Calculated properties

ZrTiNi2Au2Al2 (space group P3m1) by GGA-PBEsol -> density of states within about 0.2 eV of the Fermi level 0.521 states/eV per atom
BaPdSiGe2 (space group I4mm), biaxially strained by +0.75% in the (001) plane by LDA -> density of states within about 0.2 eV of the Fermi level 0.392 states/eV per atom
AuCu2Al (space group P4/mmm) by GGA-PBEsol -> density of states within about 0.2 eV of the Fermi level 0.300 states/eV per atom, mean Fermi velocity 10.88 10⁵ m/s
TiV3In2B2 (space group P3m1), at the lattice parameters of TiV3In2C2 by HSE -> density of states within about 0.2 eV of the Fermi level 0.270 states/eV per atom
TiVN2 (space group R-3m) by WC -> density of states within about 0.2 eV of the Fermi level 0.542 states/eV per atom, mean Fermi velocity 4.717 10⁵ m/s
La6InPb2 (space group P-62m) by LDA -> density of states within about 0.2 eV of the Fermi level 1.454 states/eV per atom
ZrSi2 (space group P6422), at the lattice parameters of TaSi2 by MS0 -> density of states within about 0.2 eV of the Fermi level 0.400 states/eV per atom
MgBiSeS (space group R3m) by r²SCAN -> density of states within about 0.2 eV of the Fermi level 0.315 states/eV per atom, mean Fermi velocity 5.842 10⁵ m/s
Co3PtCu (space group R3m), external pressure of 10 GPa by mTASK -> density of states within about 0.2 eV of the Fermi level 0.583 states/eV per atom, spin polarisation near the Fermi level -57.68 %, largest spin moment on one atom 2.134 μB
LiMgPtPb (space group F-43m) by r²SCAN -> density of states within about 0.2 eV of the Fermi level 0.261 states/eV per atom, mean Fermi velocity 9.887 10⁵ m/s, shear modulus (Hill average) 30.31 GPa, Young's modulus (Hill average) 80.88 GPa, elastic constant C11 98.81 GPa, elastic constant C12 72.53 GPa
Ti4VIn3 (space group I4/mmm), +2% uniaxial deformation along [100] by SG4 -> density of states within about 0.2 eV of the Fermi level 0.631 states/eV per atom, energy relative to the unstrained cell 2.158 meV/atom, uniaxial stress, positive in tension 2.045 GPa
Pd3Cd (space group P63/mmc) by HSE -> density of states within about 0.2 eV of the Fermi level 0.513 states/eV per atom
MnTiVO4 (space group Cm), biaxially strained by +1.6% in the (010) plane by v2-sregTM (remark: doubtful: the average over energy may be far from the value at the Fermi level itself, and can even change the other way) -> density of states within about 0.2 eV of the Fermi level 0.188 states/eV per atom
LuIrAl (space group P-62m), -3.6% biaxial strain in the (0001) plane by HSE -> density of states within about 0.2 eV of the Fermi level 0.581 states/eV per atom, mean in-plane stress, positive in tension -2.002 GPa
Ti2Ta3V3 (space group Immm) by SG4 -> density of states within about 0.2 eV of the Fermi level 1.580 states/eV per atom
Rh2AgGe (space group Fm-3m) by PBEsol+SOC -> density of states within about 0.2 eV of the Fermi level 0.420 states/eV per atom, mean Fermi velocity 4.781 10⁵ m/s, shear modulus (Hill average) 26.67 GPa, Young's modulus (Hill average) 76.75 GPa, elastic constant C11 261.6 GPa, elastic constant C12 183.1 GPa